Crystal & Space group & System & Theory & Result \\
\hline
PdPtGeSi & Pm & 1 + 1 superlattice & PBE & mean separation ⟨d⟩ between platinum and its 10 closest neighbors 2.731 angstrom; mean separation ⟨d⟩ between palladium and its 10 closest neighbors 2.734 angstrom \\
Co2PtIrSi4 & Pm & superlattice, 1/1 stacking & PBE & mean separation ⟨d⟩ between platinum and its 10 closest neighbors 2.646 angstrom; mean separation ⟨d⟩ between iridium and its 10 closest neighbors 2.626 angstrom \\
AuPt & Cmmm & superlattice, 1/1 stacking & PBEsol & mean separation ⟨d⟩ between platinum and its 10 closest neighbors 2.778 angstrom \\